With r2SCAN+rVV10, we obtain for BaCaMnO4 (I4mm) ([001] axis strained by +1.5%, remaining dimensions unchanged) a magnetization M of 0.0 μB per atom.
With DFT-HSE06, we obtain for Ti3Pd4Si4 (Immm) an E_f of -0.8 eV atom⁻¹.
Calculations on D1a MoNi4 (biaxial ε∥ = -2%, (110) plane) with mBEEF yield a density of states within about 0.2 eV of the Fermi energy of 0.926 states/eV per atom.
With DFT-r2SCAN, we obtain for hexagonal zinc(II) selenide ([1-100] axis strained by -2.25%, remaining dimensions unchanged) an electron effective mass of 0.13 m_0. Experiment gives unstrained ZnSe (phase not stated) an electron mass of 0.16 m_e (4.2 K, photoluminescence).
With DFT-r2SCAN, we obtain for Mg2HfGa (P4/mmm) an E_f of -0.2 eV atom⁻¹.
Calculations on CaCrRh2 (P4/mmm) (under 6 GPa) with DFT (LDA) (remark: doubtful) yield a volume per atom of 14 A^3/atom.
With PBEsol+D3(BJ), we obtain for Au2CdGeS3Se (Cm) (remark: doubtful: it includes the strain energy of another functional's geometry) an E_f of -0.2 eV atom⁻¹.
With DFT-PBEsol, we obtain for Hg3Zn3Se4Te2 (P3m1) (biaxial ε∥ = +1%, (0001) plane) a volume per atom of 28 A^3/atom.
With MACE-MPA-0 (machine-learned potential), we obtain for stannite Cu2CdSnTe4 ([100] axis strained by +3%, remaining dimensions unchanged) a ΔE vs. the undeformed cell of 4.701 meV atom⁻¹ and a uniaxial tensile stress (negative in compression) of 1.586 GPa.
With MACE-MPA-0 (machine-learned potential), we obtain for Pd2Pt7AuAg (Cm) a volume per atom of 16 A^3/atom.
With DFT-r2SCAN, we obtain for LaLuV2O8 (I-4m2) (biaxial ε∥ = -0.8%, (100) plane) a volume per atom of 14 A^3/atom.
Calculations on a two-dimensional crystal of AsTeCl with DFT-r2SCAN (remark: doubtful) yield an electron affinity χ of 3.6 eV.